crystal; symmetry; system; method; mean initial-state estimate of the Rb 3d5/2 binding energy [eV]; range of the initial-state estimates of Rb 3d5/2 over the sites [eV]
cubic RbK₂ScF₆; Fm3̄m; element: Rb; r²SCAN, initial state alone; 104.07; 0.00